Simulation summary

a-HfO<sub>2</sub> (6.7 OH/nm²), reaction Ru(dmbd)(CO)3 → Ru(dmbd)(CO)2* + CO (Ru(dmbd)(CO)3 = tricarbonyl(2,3-dimethylbutadiene)ruthenium), surface cell area 1.19 nm², p = 10 Pa / transition-state theory on rev-vdW-DF2//r2SCAN+rVV10 (remark: this method missed its lab check on sticking probabilities; one patch of a glass that a learned potential made; other bonds change too; the saddle may be that of another motion) / Arrhenius activation energy of the reaction from the adsorbed state at 250 °C 1.76 eV / log10 of the rate constant from the adsorbed state in s⁻¹ at 250 °C -3.8 / base-10 logarithm of the reverse rate coefficient in s⁻¹ at 250 °C 9.1 / log10 of the reactive sticking probability at 250 °C -14.9
alpha-quartz SiO2 in P3221, interstitial O, charge +1, spin 1/2, about C1 symmetry, nucleus: Si with 4 O at 1.60 to 1.63 Å, 4.03 Å from the atom with the most spin / PBEsol on HSE06 geometries / net spin within the atom's Voronoi cell 0.000 electrons
adsorbed W2 cluster on fully passivated Si(100)-(2×1) with one Si–NH<sub>2</sub> and one Si–H bond per dimer and every NH<sub>2</sub> on the same side of the dimer row, lowest-energy structure found, surface reactions included / r2SCAN+rVV10 (remark: this method missed its lab check; an atom lies within the surface; may include a change of the surface itself; includes the cost of raising sunken adatoms to the surface; it reacts with the surface, and a lower structure may well be missing) / E<sub>b</sub>/n relative to isolated adatoms (positive = attractive) 0.84 eV
H/Ge(110) at a coverage of one H on every top-layer Ge atom, etch step (*Ge)(*GeH)2GeF + HF(g) + HF(g) → (*Ge)(*GeH)GeF2 + *GeH2 + HF(g) (HF breaking the Ge-Ge chain bond, with a second HF as the proton's relay), periodic slab with a lateral area of 1.36 nm² / r2SCAN+rVV10 / Δμ<sub>z</sub> per cell (TS − initial surface, z pointing out of the surface) -0.41 e Å / change in outward dipole moment per cell after the reaction step and removal of any gaseous product, relative to the surface before the step -0.08 e Å
amorphous InGaZnO4 with 6.9 OH per nm², reaction O-Zr(NMe2)3* + H2O → O-Zr(NMe2)2(OH)* + HNMe2 (co-reactant's ligand exchange; following O-H* + Zr(NMe2)4 → O-Zr(NMe2)3* + HNMe2; the grafted Zr is bonded to one O and one OH of the surface), 1.16 nm² cell / transition-state theory on RPBE//r2SCAN+rVV10 (remark: r2SCAN+rVV10 missed its lab check on barriers; a higher saddle may lie on the way; a lower path may exist; one patch of a glass that a learned potential made) / log10 of the rate constant in s⁻¹ from the adsorbed state at 400 °C 7.8
Mo at the Σ7 (0001) twist grain boundary in hcp Ru, Γ = 1/1.33 atoms/nm² / RPBE (remark: only its sign in r2SCAN was checked against measurements) / effect of solute on work of separation, per solute atom, Rice-Wang (positive = cohesion-enhancing, negative = embrittling), ground-state solute site on either fracture surface -0.23 eV
a-Si<sub>3</sub>N<sub>4</sub> with 4.3 NH<sub>2</sub>/nm² and 4.3 NH/nm², reaction [C5H9O2]* + MoO2Cl2 → Cl* + [C5H9O2]MoO2Cl at a full inhibitor layer of pivalic acid (bound by tBuCOOH + NH2* → C5H9O2* + NH3; 3.4 per nm²), surface cell area 1.16 nm², p = 10 Pa / transition-state theory on HSE06-D3(BJ)//r2SCAN+rVV10 (remark: not checked against measurements; a higher saddle may lie on the way; an unconfirmed saddle; its edge-sharing tetrahedra may be unusually reactive; one patch of a glass that a learned potential made; the by-product is still bonded; the slab has a lower form; with estimated vibrations) / log10 of the net rate per site in s⁻¹ at 250 °C, ignoring competing reactions -20.0 / log10 of the net rate per site in s⁻¹ at 400 °C, ignoring competing reactions -15.6 / log10 of the net rate per site in s⁻¹ at 550 °C, ignoring competing reactions -12.7
gaseous C2F5CH=CH2, name: 3,3,4,4,4-pentafluoro-1-butene / ωB97M-V//ωB97X-D3(BJ) (remark: the ion is at best metastable) / C(2p) component of the excess-electron orbital of the anion at a strongly stretched geometry 72 % / F(2p) component of the excess-electron orbital of the anion at a strongly stretched geometry 22 % / root-mean-square radius of the extra electron's orbital in the much stretched anion 1.9 Å
Ir(111)-(2×2) with 0.25 ML of O in fcc sites, surface O atom (bonded to Ir, and to S of the adsorbate; 0.8 Å above the adsorbate-free surface's top heavy atom) beside intact adsorbed SO2, areal coverage of 0.98 per square nanometer / r2SCAN ΔSCF on r2SCAN+rVV10 geometries (remark: a bond of the surface opens) / O 1s core-level binding energy relative to E<sub>F</sub> (calibrated against one experimental peak) 530.41 eV
gas-phase reaction Ti(OH)(OMe)3 → Ti(OH)(OMe)2 + OMe / a collision-limit estimate on ωB97M-V//PBE0-D3(BJ) (remark: not checked against measurements; unsure, as CCSD(T) disagrees) / upper-limit estimate of log10(k<sub>∞</sub> / s⁻¹) at T = 200 °C -21.7 / upper-limit estimate of log10(k<sub>∞</sub> / s⁻¹) at T = 300 °C -14.5 / upper-limit estimate of log10(k<sub>∞</sub> / s⁻¹) at T = 400 °C -9.4
the gas-phase dissociative ionization e⁻ + SF2Br → SFBr⁺ + F + 2 e⁻ / ωB97M-V//ωB97X-D3(BJ) (remark: not checked against measurements) / 0 K thermochemical threshold energy 11.55 eV
ring cleavage of surface-bound cyclo[CCCH(O)CHCH] to give the open-chain species CHCHCCCHO* on Mo(321) / harmonic transition-state theory on RPBE//rev-vdW-DF2 / log10 of the forward rate constant in s⁻¹ at 200 °C 8.9 / log10 of the forward rate constant in s⁻¹ at 300 °C 9.7 / log10 of the forward rate constant in s⁻¹ at 400 °C 10.2 / log10 of the reverse rate constant in s⁻¹ at 300 °C 5.8
the reaction H2* → 2 H* on Si-terminated IrSi(011) (axes b < a < c) / rev-vdW-DF2 (remark: not checked against measurements) / reaction energy at infinite separation of the adsorbed species -0.66 eV
ScRhGe in P-62m, r2SCAN structure / r2SCAN + Boltzmann transport with a constant relaxation time (remark: this method missed its lab check on Hall coefficients for a constant mean free path; the mean Hall coefficient's sign depends on the scattering that is assumed; so anisotropic that a polycrystal's value can lie far from the mean) / initial slope dρ_H/dB of the ordinary Hall resistivity for B ∥ a at 295 K (negative if electron-like) 4.32 ×10⁻¹⁰ m³/C / ordinary part of the weak-field Hall coefficient at 295 K for H//c (R<sub>H</sub> < 0 if electron-like) 0.294 ×10⁻¹⁰ m³/C / ordinary Hall coefficient R<sub>0</sub> in the weak-field limit at 295 K, averaged over directions (negative for electron-like carriers) 2.98 ×10⁻¹⁰ m³/C
bare Co(0001), surface Co atom (bonded to 9 Co, and to As of the adsorbate; level with the adsorbate-free surface's top heavy atom; one of 2 alike) beside reacted AsH3 (split into As (on Co) and 3 × H (on Co)), coverage 1.19 per nm² / RPBE ΔSCF on r2SCAN+rVV10 geometries (remark: its lab check passed, but had no case like this; other products may be lower; about the mean of a spin-split line) / Co 2p3/2 binding energy shift relative to the substrate peak -0.07 eV
Ba-substituted polar orthorhombic Hf<sub>0.5</sub>Zr<sub>0.5</sub>O<sub>2</sub> with Ba on 3.12% of cation sites and 1.56% of the O sites vacant to compensate it, (111) film, biaxial strain ε = +1%, one quasi-random cation arrangement in a Zr<sub>16</sub>Hf<sub>15</sub>BaO<sub>63</sub> cell / r2SCAN+rVV10 / ECN of O 3.3 / mean bond distance of O to its bonded neighbours 2.141 Å
[Ge(HO<sub>2</sub>)(OH)<sub>5</sub>]²⁻ anion in water, octahedral, singlet, ligand bound by 1 O, protonated at O; ligand, in any protonation state: peroxide / B3LYP-D4/C-PCM with 12 explicit outer waters / average distance between Ge and the ligand's coordinating O 2.028 Å / Ge–O(H) bond length (avg.) 1.899 Å / number of hydrogen bonds donated to outer-sphere water molecules 3 / number of hydrogen bonds accepted from outer-sphere water molecules 10
bare W(100), one impact of a neutral 15 eV He atom, incident along the normal, on a line that passes 1.08 Å from W at the top and 1.44 Å from W 1.5 Å below the top, slab at 0 K, depths below the host's highest atom, negative above it / r2SCAN molecular dynamics (remark: one trajectory, not a mean) / projectile kinetic energy E<sub>k</sub> at time 0.5 fs 14.97 eV / projectile kinetic energy E<sub>k</sub> at time 2.9 fs 14.90 eV / projectile kinetic energy E<sub>k</sub> at time 5.3 fs 14.70 eV / projectile kinetic energy E<sub>k</sub> at time 7.8 fs 13.87 eV / projectile kinetic energy E<sub>k</sub> at time 10.5 fs 9.40 eV / projectile kinetic energy E<sub>k</sub> at time 13.6 fs 10.51 eV
the gas-phase dissociative ionization e⁻ + ZrCp2Cl2 → ZrCpCl2⁺ + Cp + 2 e⁻ / r2SCAN-D4//ωB97X-D3(BJ) (remark: not checked against measurements) / 0 K thermochemical threshold energy 10.43 eV
bromine transfer from adsorbed Ta(NH<sub>3</sub>)Br<sub>5</sub> to the N-terminated ε-TaN(10-11) surface to form adsorbed Ta(NH<sub>3</sub>)Br<sub>4</sub> / harmonic transition-state theory on rev-vdW-DF2 (remark: this method missed its lab check on barriers; the saddle is mainly another motion than the bond's breaking) / log10 of the forward rate constant in s⁻¹ at 200 °C 11.5 / log10 of the forward rate constant in s⁻¹ at 300 °C 11.6 / log10 of the forward rate constant in s⁻¹ at 400 °C 11.6 / log10 k<sub>b</sub> (s⁻¹ per site, unit coverages) at 300 °C -18.7